DFT results

According to DD-r²SCANH, bridgmanite (magnesium metasilicate) has a DD-r²SCANH direct–fundamental gap difference E<sub>g</sub>,dir − E<sub>g</sub> of 0.07 eV. At the DD-r²SCANH with spin-orbit coupling level, Ga<sub>2</sub>BaB<sub>2</sub>O<sub>7</sub> (Cmcm, no. 63) shows a DD-r²SCANH direct–fundamental gap difference E<sub>g</sub>,dir − E<sub>g</sub> of 0.02 eV. According to DD-r²SCANH with spin-orbit coupling, Cd<sub>2</sub>Si<sub>2</sub>As<sub>3</sub>P (C2, no. 5) has a DD-r²SCANH direct–fundamental gap difference E<sub>g</sub>,dir − E<sub>g</sub> of 0.00 eV. According to DD-r²SCANH with spin-orbit coupling, Sr<sub>3</sub>Sb<sub>2</sub>O<sub>8</sub> (R-3m, no. 166) has a DD-r²SCANH direct–fundamental gap difference E<sub>g</sub>,dir − E<sub>g</sub> of 0.00 eV. According to DD-r²SCANH with spin-orbit coupling, ordered MgSe<sub>0.5</sub>S<sub>0.5</sub> (R-3m, no. 166) has a DD-r²SCANH direct–fundamental gap difference E<sub>g</sub>,dir − E<sub>g</sub> of 0.92 eV. At the DD-r²SCANH with spin-orbit coupling level, SrSiP2 (C2/c) shows a DD-r²SCANH direct–fundamental gap difference E<sub>g</sub>,dir − E<sub>g</sub> of 0.03 eV. According to DD-r²SCANH with spin-orbit coupling, NbBiBa<sub>2</sub>O<sub>6</sub> (R-3, no. 148) has a DD-r²SCANH direct–fundamental gap difference E<sub>g</sub>,dir − E<sub>g</sub> of 0.03 eV. According to DD-r²SCANH with spin-orbit coupling, Zn<sub>3</sub>SeS<sub>2</sub> (Cc, no. 9) has a DD-r²SCANH direct–fundamental gap difference E<sub>g</sub>,dir − E<sub>g</sub> of 0.00 eV. At the DD-r²SCANH with spin-orbit coupling level, BiAgKCl<sub>5</sub> (C2/c, no. 15) shows a DD-r²SCANH direct–fundamental gap difference E<sub>g</sub>,dir − E<sub>g</sub> of 0.00 eV. At the DD-r²SCANH with spin-orbit coupling level, NaLiSe (Pnma) shows a DD-r²SCANH direct–fundamental gap difference E<sub>g</sub>,dir − E<sub>g</sub> of 0.00 eV. At the DD-r²SCANH with spin-orbit coupling level, PbZrO3 (Pbam) shows a DD-r²SCANH direct–fundamental gap difference E<sub>g</sub>,dir − E<sub>g</sub> of 0.00 eV. According to DD-r²SCANH with spin-orbit coupling, silicon monoselenide (Pmma, no. 51) has a DD-r²SCANH direct–fundamental gap difference E<sub>g</sub>,dir − E<sub>g</sub> of 0.00 eV. According to DD-r²SCANH with spin-orbit coupling, Sn<sub>2</sub>TiO<sub>6</sub> (P4<sub>2</sub>/mnm, no. 136) has a DD-r²SCANH direct–fundamental gap difference E<sub>g</sub>,dir − E<sub>g</sub> of 0.00 eV. At the DD-r²SCANH with spin-orbit coupling level, Hf<sub>3</sub>Ca<sub>2</sub>O<sub>8</sub> (C2/m, no. 12) shows a DD-r²SCANH direct–fundamental gap difference E<sub>g</sub>,dir − E<sub>g</sub> of 0.14 eV. At the DD-r²SCANH with spin-orbit coupling level, NaCuHf2Se5 (Cmcm) shows a DD-r²SCANH direct–fundamental gap difference E<sub>g</sub>,dir − E<sub>g</sub> of 0.05 eV. At the DD-r²SCANH with spin-orbit coupling level, Rb3Ca2F7 (I4/mmm) shows a DD-r²SCANH direct–fundamental gap difference E<sub>g</sub>,dir − E<sub>g</sub> of 0.05 eV.